DFT results

Crystal	Case	Theory	Remark	Isotropic O-17 hyperfine coupling of the atom with the most spin (charge state +1) [MHz]
interstitial O atom in the vicinity of the a-HfO2/a-InGaZnO4 interface	1.1 Å into the amorphous InGaZnO4 from interface 1, bonded to 1 Hf + 1 O + 1 Zn at charge +2, bonded to 2 In + 1 Zn at charge -2	DFT-HSE06	one site in one model; this method missed its lab check	-59.8